Task: estimate the DD-PBE0 on HSE06 geometries result for a V(Zn)-In(Zn) pair in ZnO (zinc oxide) (charge 0, spin 1/2, about C1 symmetry, nucleus: O with 4 Zn at 1.96 to 1.99 Å, 3.01 Å from the atom with the most spin).
Answer: isotropic ¹⁷O hyperfine coupling a -3.95 MHz, axial ¹⁷O hyperfine coupling b (A∥ = a + 2b) -5.95 MHz, quadrupole coupling eQVzz/h of ¹⁷O -0.58 MHz and net spin on the atom (in its Voronoi cell) 0.032 electrons

Task: estimate the DD-PBE0 on HSE06 geometries result for a H(i)-F(i) pair in α-quartz silica (charge +1, spin 1/2, about C1 symmetry, nucleus: O with 2 Si at 1.60 to 1.63 Å, 2.45 Å from the atom with the most spin) (remark: HSE06, which gave the structure, may spread the hole too far).
Answer: isotropic ¹⁷O hyperfine coupling a -1.77 MHz, axial ¹⁷O hyperfine coupling b (A∥ = a + 2b) -9.13 MHz, quadrupole coupling eQVzz/h of ¹⁷O -5.20 MHz and net spin on the atom (in its Voronoi cell) 0.045 electrons

Task: estimate the r2SCAN on HSE06 geometries result for the B(Mg) defect in MgO (magnesium oxide) (charge 0, spin 1/2, about C3v symmetry, nucleus: O with 1 B at 1.53 Å and 5 Mg at 2.09 to 2.38 Å, 1.53 Å from the atom with the most spin, mean of 3 alike) (remark: in a test radical the isotropic part was over 25% off the all-electron value).
Answer: isotropic ¹⁷O hyperfine coupling a -68.3 MHz and axial ¹⁷O hyperfine coupling b (A∥ = a + 2b) -5.98 MHz

Q: What does r2SCAN on HSE06 geometries give for the Na(Hf) defect in monoclinic hafnium oxide (charge -2, spin 1/2, about C1 symmetry, nucleus: O with 2 Hf at 2.04 to 2.10 Å, 1 O at 2.15 Å and 1 Na at 2.36 Å, with the most spin) (remark: this charge is never the stable one; in a test radical the isotropic part was over 25% off the all-electron value)?
A: The isotropic ¹⁷O hyperfine coupling a is -78.5 MHz and the axial ¹⁷O hyperfine coupling b (A∥ = a + 2b) is -104 MHz.

Q: What does DD-PBE0 on HSE06 geometries give for Si on Ga's site next to interstitial O in β-Ga2O3 (C2/m) (charge 0, spin 1/2, on the Ga site with 4 O at a mean 1.84 Å, about C1 symmetry, nucleus: O with 3 Ga at 1.81 to 1.94 Å, 4.43 Å from the atom with the most spin) (remark: this charge is never the stable one)?
A: The isotropic ¹⁷O hyperfine coupling a is -11.1 MHz, the axial ¹⁷O hyperfine coupling b (A∥ = a + 2b) is -2.92 MHz, the quadrupole coupling eQVzz/h of ¹⁷O is 6.47 MHz and the net spin on the atom (in its Voronoi cell) is 0.016 electrons.

Task: estimate the PBEsol on HSE06 geometries result for the Cu(Ti) defect in anatase titanium dioxide (I4_1/amd) (charge 0, spin 3/2, about C2v symmetry, nucleus: O with 1 Cu at 2.02 Å and 2 Ti at 2.10 Å, 2.02 Å from the atom with the most spin) (remark: a lower, rearranged state exists).
Answer: isotropic ¹⁷O hyperfine coupling a -18.1 MHz, axial ¹⁷O hyperfine coupling b (A∥ = a + 2b) -26.3 MHz, quadrupole coupling eQVzz/h of ¹⁷O -7.58 MHz and net spin on the atom (in its Voronoi cell) 0.839 electrons

Q: What does PBEsol on HSE06 geometries give for the C(O) defect in monoclinic zirconia (charge +1, spin 1/2, on the O site with 3 Zr at a mean 2.09 Å, about C1 symmetry, nucleus: O with 4 Zr at 2.16 to 2.29 Å, 2.65 Å from the atom with the most spin) (remark: this charge is never the stable one)?
A: The isotropic ¹⁷O hyperfine coupling a is -8.18 MHz, the axial ¹⁷O hyperfine coupling b (A∥ = a + 2b) is -4.70 MHz, the quadrupole coupling eQVzz/h of ¹⁷O is -1.00 MHz and the net spin on the atom (in its Voronoi cell) is 0.030 electrons.

Q: What does PBEsol on HSE06 geometries give for S on O's site in InGaZnO4 (P2/m) (Ga and Zn ordered in rows, charge +1, spin 1/2, on the O site with 2 Ga and 2 Zn at a mean 2.03 Å, about Cs symmetry, nucleus: O with 1 Zn at 1.95 Å and 3 In at 2.17 to 2.18 Å, 2.94 Å from the atom with the most spin) (remark: this charge is never the stable one)?
A: The isotropic ¹⁷O hyperfine coupling a is -10.8 MHz, the axial ¹⁷O hyperfine coupling b (A∥ = a + 2b) is -12.5 MHz, the quadrupole coupling eQVzz/h of ¹⁷O is -0.91 MHz and the net spin on the atom (in its Voronoi cell) is 0.078 electrons.

Task: estimate the PBEsol on HSE06 geometries result for the V(Hf) defect in HfZrO4 (HZO) (Pc) (polar orthorhombic phase, Hf and Zr in alternate (001) planes, charge -3, spin 1/2, about C1 symmetry, nucleus: O with 2 Zr at 2.15 to 2.31 Å, 2 Hf at 2.16 to 2.26 Å and 1 O at 2.20 Å, 2.2 Å from the atom with the most spin) (remark: this charge is never the stable one).
Answer: isotropic ¹⁷O hyperfine coupling a -41.2 MHz, axial ¹⁷O hyperfine coupling b (A∥ = a + 2b) -34.5 MHz, quadrupole coupling eQVzz/h of ¹⁷O -3.02 MHz and net spin on the atom (in its Voronoi cell) 0.214 electrons

Q: What does r2SCAN on HSE06 geometries give for the V(Si) defect in hafnon (hafnium silicate) (charge 0, spin 1, about C1 symmetry, nucleus: O with 1 Si at 1.64 Å and 2 Hf at 2.14 to 2.24 Å, 2.67 Å from the atom with the most spin) (remark: a lower, rearranged state exists; the state is in doubt; in a test radical the isotropic part was over 25% off the all-electron value)?
A: The isotropic ¹⁷O hyperfine coupling a is -3.22 MHz and the axial ¹⁷O hyperfine coupling b (A∥ = a + 2b) is -2.12 MHz.

Q: What does DD-PBE0 on HSE06 geometries give for La on Al's site in α-Al2O3 (R-3c) (charge +2, spin 1, about C1 symmetry, nucleus: O with 3 Al at 1.87 to 1.95 Å, 1 O at 2.12 Å and 1 La at 2.22 Å, 2.12 Å from the atom with the most spin)?
A: The isotropic ¹⁷O hyperfine coupling a is -38.5 MHz, the axial ¹⁷O hyperfine coupling b (A∥ = a + 2b) is -27.7 MHz, the quadrupole coupling eQVzz/h of ¹⁷O is -4.82 MHz and the net spin on the atom (in its Voronoi cell) is 0.321 electrons.

Task: estimate the HSE06 result for the Zn(In) defect in bixbyite indium oxide (Ia-3) (charge 0, spin 1/2, on the In site with 6 O at a mean 2.19 Å, about C2 symmetry, nucleus: O with 4 In at 2.18 to 2.26 Å, 2.92 Å from the atom with the most spin, mean of 2 alike) (remark: a lower, rearranged state exists).
Answer: isotropic ¹⁷O hyperfine coupling a -0.89 MHz, axial ¹⁷O hyperfine coupling b (A∥ = a + 2b) -4.69 MHz, quadrupole coupling eQVzz/h of ¹⁷O 2.14 MHz, field-gradient asymmetry η 0.78, net spin on the atom (in its Voronoi cell) 0.025 electrons and net p spin on the atom (in its PAW sphere) 0.024 electrons

Task: estimate the HSE06 result for a vacancy of Ti in tetragonal SrTiO3 (I4/mcm) (charge -3, spin 1/2, about C1 symmetry, nucleus: O with 2 Ti at 1.97 to 2.07 Å and 3 Sr at 2.70 to 2.80 Å, 2.33 Å from the atom with the most spin) (remark: this charge is never the stable one; some of the distortion may be the host's own).
Answer: isotropic ¹⁷O hyperfine coupling a -49.3 MHz, axial ¹⁷O hyperfine coupling b (A∥ = a + 2b) -44.1 MHz, quadrupole coupling eQVzz/h of ¹⁷O -4.10 MHz, field-gradient asymmetry η 0.45, net spin on the atom (in its Voronoi cell) 0.271 electrons and net s spin on the atom (in its PAW sphere) 0.008 electrons

Q: What does r2SCAN on HSE06 geometries give for the V(Y) defect in cubic yttrium oxide (charge +2, spin 3/2, on the Y site with 6 O at a mean 2.28 Å, about C2 symmetry, nucleus: O with 1 O at 1.32 Å and 2 Y at 2.57 to 2.62 Å, 3.67 Å from the atom with the most spin, mean of 2 alike) (remark: the state is in doubt; the ground state is unsure; in a test radical the isotropic part was over 25% off the all-electron value)?
A: The isotropic ¹⁷O hyperfine coupling a is -22.8 MHz and the axial ¹⁷O hyperfine coupling b (A∥ = a + 2b) is -27.4 MHz.

Q: What does HSE06 give for the Zn(Si) defect in sinoite (disilicon dinitride oxide) (charge +1, spin 3/2, about C1 symmetry, nucleus: O with 2 Si at 1.61 to 1.64 Å, 2.64 Å from the atom with the most spin) (remark: not fully relaxed)?
A: The isotropic ¹⁷O hyperfine coupling a is -4.33 MHz, the axial ¹⁷O hyperfine coupling b (A∥ = a + 2b) is -1.59 MHz, the quadrupole coupling eQVzz/h of ¹⁷O is -5.12 MHz, the field-gradient asymmetry η is 0.23, the net spin on the atom (in its Voronoi cell) is 0.025 electrons and the net s spin on the atom (in its PAW sphere) is 0.002 electrons.

Task: estimate the PBEsol on HSE06 geometries result for the V(Si) defect in zircon-type ZrSiO4 (charge -1, spin 1/2, about C1 symmetry, nucleus: O with 1 Si at 1.63 Å and 2 Zr at 2.17 to 2.23 Å, 2.67 Å from the atom with the most spin) (remark: the state is in doubt).
Answer: isotropic ¹⁷O hyperfine coupling a -6.99 MHz, axial ¹⁷O hyperfine coupling b (A∥ = a + 2b) -4.09 MHz, quadrupole coupling eQVzz/h of ¹⁷O -2.28 MHz and net spin on the atom (in its Voronoi cell) 0.024 electrons